Q: What does DFT (r2SCAN) give for Sc3CuPt in P2/c (2 + 2 superlattice)?
A: The D_calc is 6.509 g/cc, the avg. NN distance r_NN is 2.740 angstrom, the unit-cell edge length a is 5.606 angstrom, the cell length b is 9.111 angstrom, the lattice constant c is 7.863 angstrom and the β (conventional cell) is 90.09 degrees.

Task: estimate the PET-OMat-S (machine-learned potential) result for FeCoZnSi in Pmma (2 + 2 superlattice).
Answer: formation energy -0.3 eV/atom

Task: estimate the PBEsol+D3(BJ) result for BaAgSb in P6_3/mmc (remark: doubtful: it includes the strain energy of another functional's geometry).
Answer: formation energy -0.8 eV/atom

Q: What does DFT (r2SCAN) give for In2S in Cmcm?
A: The formation energy is -0.4 eV/atom.

Task: estimate the HSEsol result for PdTeSe in P-3m1 (4 + 4 superlattice).
Answer: electronic DOS in a window of about ±0.4 eV centered on the Fermi energy 0.345 states/eV per atom

Task: estimate the DFT (r2SCAN) result for CuPdAu2Ni2Sn4 in P3m1 (1 + 1 superlattice).
Answer: formation energy -0.1 eV/atom

Task: estimate the DFT (r2SCAN) result for Zn2VSe2S2 in C2 (1 + 1 superlattice).
Answer: mean bond length at the Se site for 3-fold coordination 2.416 angstrom and mean bond length at the S site for 3-fold coordination 2.303 angstrom

Q: What does DFT (r2SCAN) give for MgZrCo2Ni2 in P-4m2 (2 + 2 superlattice) (remark: doubtful)?
A: The V/N is 13 Å³ per atom.